Simulation summary

## ScFeAl (space group Cmcm)
DFT-r2SCAN results
mean interband contribution to Im ε between 800 and 2500 nm: 36.9
volume-normalized absorption cross-section of a small spherical particle in water, averaged over λ = 700–1350 nm: 5.7 μm² per μm³
volume-normalized absorption cross-section of a small spherical particle in water, averaged over λ = 400–700 nm: 20.1 μm² per μm³